DFT results

Crystal  Symmetry  experiment  Method  Result
strontium tin oxide  Imma, No. 74  SrSnO3 (orthorhombic perovskite, Pnma): band gap = 4.27 eV (indirect)  B3LYP  calculated energy gap 3.7 eV
Ti$_2$ZrBa$_3$O$_9$  P4/mmm, No. 123  -  PBE  atomic volume 14 Å^3/atom